First-principles data

| formula | symmetry | theory | total magnetic moment per atom [μB per atom] |
|---|---|---|---|
| PdMgK2F6 | No. 51 | r2SCAN | 0.20 |
| SnPdGd | No. 189 | PBE | 0.00 |